When tetragonal NbMoN (P4/nmm, no. 129) is calculated with DFT (PBEsol) (remark: without LO-TO splitting), the highest-frequency Γ mode without LO–TO splitting is 591 1/cm.
We ran PET-OMAD-S (machine-learned potential) on triclinic Mo₂RuTe₄ (P-1, no. 2) (remark: without LO-TO splitting) and found that its highest-frequency Γ mode without LO–TO splitting is 273 1/cm.
We ran DFT (PBEsol) on tetragonal Cs₂TlCl₅ (I4mm, no. 107) (remark: without LO-TO splitting) and found that its highest-frequency Γ mode without LO–TO splitting is 275 1/cm.
We ran DFT (PBEsol) on ScTe2 (Immm) (remark: without LO-TO splitting) and found that its highest-frequency Γ mode without LO–TO splitting is 237 1/cm.
When tetragonal FePt₄Ni₄ (I4/mmm, no. 139) is calculated with DFT (PBEsol) (remark: without LO-TO splitting), the highest-frequency Γ mode without LO–TO splitting is 269 1/cm.
We ran MACE-MPA-0 (machine-learned potential) on Ni2CuAl4 (R-3m) (remark: without LO-TO splitting) and found that its highest-frequency Γ mode without LO–TO splitting is 338 1/cm.
When trigonal Y₂ZrN₃ (P-3m1, no. 164) is calculated with DFT (PBEsol) (remark: without LO-TO splitting), the highest-frequency Γ mode without LO–TO splitting is 507 1/cm.
When tetragonal Mg₄ZrAg₅ (P4/mmm, no. 123) is calculated with SevenNet-l3i5 (machine-learned potential) (remark: without LO-TO splitting), the highest-frequency Γ mode without LO–TO splitting is 224 1/cm.